[r²SCAN with spin-orbit coupling] As1 Br3 Ca3 in Pm-3m: r2SCAN valence-band split-off energy = 0.227 eV, r2SCAN spin splitting at the valence band maximum = 0.000 meV, α_R (VBM, r2SCAN) = 0.00 eV Å, conduction-band split-off energy (r2SCAN) = 0.000 eV, CBM spin splitting (r2SCAN) = 0.000 meV